NaBaZnSb in F-43m, on the lattice of NaBaHgSb by HSE => conduction-band effective mass 0.21 m_e
rhombohedral Cs₃MoO₃H₃ in R3, No. 146, -1% uniaxial deformation along [11̄00] by r²SCAN => conduction-band effective mass 1.17 m_e
orthorhombic ordered In₀.₇₅Ga₀.₂₅P in Amm2, No. 38, ε_biax = +2.25% in the (001) plane by GLLB-SC => conduction-band effective mass 0.08 m_e
tetragonal Rb₂CdGeSe₄ in I4̄, No. 82 by SOGGA11 => conduction-band effective mass 0.71 m_e
Y6WS12 in R-3, -0.8% biaxial strain in the (0001) plane by GGA-PBEsol => conduction-band effective mass 0.66 m_e
hexagonal KBaAs in P6̄2m, No. 189 by HSE => conduction-band effective mass 0.20 m_e
nitronium nitrate (N₂O₅) by rev-vdW-DF2 => conduction-band effective mass 8.12 m_e
C8H12S4 in P-1, at 0.5 GPa by TASK => conduction-band effective mass 2.43 m_e